Computed values

## Na2PbPa2O7 in Imm2
r2SCAN results
heat of formation: -2.9 eV atom⁻¹

## Ba2Ca2Ga3 in C2/m
r2SCAN results
heat of formation: -0.4 eV atom⁻¹

## Cu15Si4 in I-43d
r2SCAN results
heat of formation: -0.1 eV atom⁻¹

## Sr2CoO4 in P1
r²SCAN+U results
heat of formation: -2.3 eV atom⁻¹

## MgAu6In in Amm2
r2SCAN results
heat of formation: -0.3 eV atom⁻¹

## C8H10Cl2O4Pb2 in P21/c
r²SCAN+rVV10 results
heat of formation: -0.6 eV atom⁻¹

## CaYb2SbBr3 in P4/mmm
r²SCAN+rVV10 results
heat of formation: -1.9 eV atom⁻¹

## Rb2Cu2Mo3O12 in C2/c
r²SCAN+U results
heat of formation: -1.8 eV atom⁻¹

## Ca2ZnSb2 in Ibam
r²SCAN+rVV10 results
heat of formation: -0.9 eV atom⁻¹

## Ba3SiS5 in I4/mcm
r²SCAN+rVV10 results
heat of formation: -2.0 eV atom⁻¹

## Ti5RhZn4 in P4/mmm
r2SCAN results
heat of formation: -0.3 eV atom⁻¹

## LaAuTeS in Pbcm
r²SCAN+rVV10 results
heat of formation: -1.4 eV atom⁻¹

## AcFeCoB2 in I-4m2
r2SCAN results
heat of formation: -0.3 eV atom⁻¹

## La3Rh2Zn4 in C2/m
r2SCAN results
heat of formation: -0.6 eV atom⁻¹

## CsCuICl6 in P1
r²SCAN+rVV10 results
heat of formation: -0.9 eV atom⁻¹

## GdNiGe in Pnma
r2SCAN results
heat of formation: -0.8 eV atom⁻¹